DFT results

formula, system, functional, remark, result
"Ir(111), with a quarter layer of O in fcc hollows (2×2)", "C atom (in C9H15Pt; bonded to 3 C and Pt) of the adsorbed product of the step Pt(MeCp)Me3 → C9H15Pt* + H* (Pt(MeCp)Me3 dissociates at a C-H bond of the ring's methyl), coverage 0.98 per nm²", r²SCAN on r²SCAN+rVV10 geometries, the product may have lower forms, "Bader charge of C (ground state) -0.06 e; Bader charge of C (with the core hole, counting its charge) -1.19 e; adsorbate's gain of Bader electrons with the core hole (which overstates the charge transfer) 0.75"
α-cristobalite SiO2(101) with 4.9 single silanols per nm², "C atom (in C2H6AlO; bonded to 3 H and C) of the adsorbed product of the step O-AlEt2* + H2O → O-AlEt(OH)* + C2H6 (earlier: AlEt3 monomer binds at O-H and loses Et as C2H6), coverage 0.61 per nm²", r²SCAN on r²SCAN+rVV10 geometries, the product may have lower forms, "Bader charge of C (ground state) 0.01 e; Bader charge of C (with the core hole, counting its charge) -1.06 e; adsorbate's gain of Bader electrons with the core hole (which overstates the charge transfer) 0.06"
bare Ru(0001), "C atom (bonded to H and 2 C; one of 2 alike) of intact adsorbed Mo(C6H6)2, coverage 0.99 per nm²", r²SCAN on r²SCAN+rVV10 geometries, "partly dissociated, with a bond stretched by over 18%; at best metastable, as a reacted form is lower", "Bader charge of C (ground state) -0.17 e; Bader charge of C (with the core hole, counting its charge) -1.26 e; adsorbate's gain of Bader electrons with the core hole (which overstates the charge transfer) 0.91; range of the initial-state C 1s shifts over the like atoms (highest less lowest) 0.09 eV"
"bare, unpassivated amorphous InGaZnO4", "C atom (in CF; bonded to F, and to O and Ga of the surface) of reacted CF2 (split into CF (on Ga and O) and F (on Ga and Zn)), coverage 0.86 per nm²", r²SCAN on r²SCAN+rVV10 geometries, "one small patch, and a learned potential made the glass; other products may be lower", Bader charge of C (ground state) 1.35 e
OH-terminated amorphous Al2O3 (7.2 OH nm⁻²), "C atom (bonded to 2 O and C) of intact adsorbed EtCOOH, coverage 0.90 per nm²", r²SCAN on r²SCAN+rVV10 geometries, "one small patch, and a learned potential made the glass; the surface is metastable, as it has a lower form; less sure, as electrons probably drifted into a level that the hole pulls down", "Bader charge of C (with the core hole, counting its charge) 0.49 e; adsorbate's gain of Bader electrons with the core hole (which overstates the charge transfer) 0.18"
Si(100)-(2×1):Cl with Cl–Si–Si–Cl dimers, "C atom (in C4H8O; bonded to 3 H and C) of reacted butanal (inserted into a surface Si-Si bond), coverage 0.85 per nm²", r²SCAN on r²SCAN+rVV10 geometries, other products may be lower, "Bader charge of C (ground state) 0.00 e; Bader charge of C (with the core hole, counting its charge) -1.09 e; adsorbate's gain of Bader electrons with the core hole (which overstates the charge transfer) 0.12"
OH-terminated amorphous HfO2 (6.7 OH nm⁻²), "C atom (bonded to O and 2 C, and to O of the surface) of intact adsorbed acetone, coverage 0.84 per nm²", r²SCAN on r²SCAN+rVV10 geometries, "one small patch, and a learned potential made the glass; a bond of the surface opens", "Bader charge of C (ground state) 0.98 e; Bader charge of C (with the core hole, counting its charge) -0.10 e; adsorbate's gain of Bader electrons with the core hole (which overstates the charge transfer) 0.61"
Mo(110) with one threefold-site O atom per two top-layer Mo atoms (2×1 periodicity), "C atom (bonded to H, 2 C and Hf; one of 10 alike) of intact adsorbed HfCp2Me2, coverage 0.89 per nm²", r²SCAN on r²SCAN+rVV10 geometries, "at best metastable, as a reacted form is lower; the hole is probably overscreened in this small cell; a charge-transfer final state, so the main line may lie higher", "Bader charge of C (with the core hole, counting its charge) -1.28 e; adsorbate's gain of Bader electrons with the core hole (which overstates the charge transfer) 0.75"
bare TiSi2 (001) substrate (C54 phase), "C atom (bonded to 2 H and 2 C; one of 2 alike) of intact adsorbed BuSH, coverage 0.64 per nm²", r²SCAN on r²SCAN+rVV10 geometries, "the thin slab distorts; the surface is metastable, as it has a lower form; the hole is probably overscreened in this small cell", "Bader charge of C (with the core hole, counting its charge) -1.08 e; adsorbate's gain of Bader electrons with the core hole (which overstates the charge transfer) 0.40"
clean W(110) surface, "C atom (in C8H10O2Ru; bonded to 3 C and Ru; one of 2 alike) of the adsorbed product of the step Ru(dmbd)(CO)3 → Ru(dmbd)(CO)2* + CO* (dmbd = 2,3-dimethylbutadiene), coverage 0.88 per nm²", r²SCAN on r²SCAN+rVV10 geometries, "the product may have lower forms; a charge-transfer final state, so the main line may lie higher", "Bader charge of C (with the core hole, counting its charge) -1.21 e; adsorbate's gain of Bader electrons with the core hole (which overstates the charge transfer) 0.85"